Computed values

formula, symmetry, case, method, remark, result
GaAl2N3, #139, -0.8% isotropic strain within the (001) plane, PET-OMat-S (machine-learned potential), -, E(ε) − E(0) 1.455 meV/atom; average in-plane stress (σxx + σyy)/2 (tensile > 0) -3.362 GPa
NbCoMo4, #35, constrained to the NbWMo4 lattice, vdW-DF-cx, -, magnetic moment per atom 0.20 Bohr magnetons per atom
CaCdGe, #129, -, WC, -, D(E) averaged from about 0.4 eV below to about 0.4 eV above EF 0.256 states/eV per atom
ZrGeO4, #65, +1.5% isotropic strain within the (001) plane, hybrid DFT (HSE06), -, calculated minimum direct energy gap 3.013 eV
PO2, C2, -, HSE06+D3(BJ), -, atomic volume 15.8 Å3/atom
Ba2AlTaO6, #225, at a pressure of 4 GPa, r2SCAN+D3(BJ)-ATM, -, lowest Γ-point phonon frequency excluding acoustic modes (imaginary reported as negative) 147.1 1/cm; mean clamped-ion dielectric constant 4.330; zero-frequency electronic refractive index (directional average) 2.081; birefringence (ne − no) 0.000
Ca2AuSn, P4/mmm, -, PET-OMAD-S (machine-learned potential), -, arithmetic mean of the Voigt and Reuss shear moduli 22.79 GPa; VRH Young's modulus 58.78 GPa; elastic modulus C11 63.94 GPa; elastic modulus C12 37.18 GPa; elastic modulus C13 35.98 GPa; elastic modulus C33 74.16 GPa
Mg2CuGaTe4, #121, -, DFT (r2SCAN), -, mass per unit volume 4.717 g/cm3; mean nearest-neighbor separation 2.662 angstrom; unit-cell parameter a 6.225 angstrom; cell parameter along the c axis 12.58 angstrom; mean distance d_avg of the 4 nearest atoms from the Te site 2.707 angstrom
CsLiZnF6, #149, -, DFT (PBEsol), -, atomic volume 16.2 Å3/atom
PbCdSe2, R3m, on the lattice of PbHgSe2, r2SCAN+rVV10, -, mean nearest-neighbor separation 2.757 angstrom; mean distance d_avg of the 3 nearest atoms from the Cd site 2.687 angstrom
InGa2Al3As6, #156, -, vdW-DF3-opt2, -, calculated minimum direct energy gap 0.167 eV
CuPO2, #122, constrained to the CuBO2 lattice, DFT (r2SCAN), without LO-TO splitting, highest optical phonon frequency at Γ 651 1/cm